Q: What does HSE03 give for a two-dimensional structure of S2Se2TiZr?
A: The ionization potential (IP) is 5.7 eV.

Task: estimate the HSE result for a (11-20) slab of rhombohedral lanthanum orthoferrite (LaFeO3) in R-3c, No. 167 (10.9-Å-thick slab) (remark: doubtful).
Answer: ionization potential (IP) 4.8 eV